Computed values

Crystal & Symmetry & System & Theory & Remark & Seebeck coefficient at 600 K (doping 1e+18 per cm³) [μV/K] & Seebeck coefficient at 600 K (doping 1e+19 per cm³) [μV/K] & Seebeck coefficient at 600 K (doping 1e+20 per cm³) [μV/K] & Seebeck coefficient at 600 K (doping 1e+21 per cm³) [μV/K] \\
\hline
AgIn2SbTe2 & I-4m2 & holes & r²SCAN + SOC & The undoped crystal's own electrons and holes change the coefficient by 10 μV/K or more up to 10¹⁹ per cm³ at 300 K, up to 10¹⁹ at 600 K and up to 10²⁰ at 900 K, and the second set's often at heavier doping and lower temperature too. Those values, of which some even have their sign reversed, hang on the gap, and on giving electrons and holes the same relaxation time. r2SCAN usually makes a gap too narrow. HSE06 gives these bands a gap of 0.28 eV & -47 & 138 & 162 & 62 \\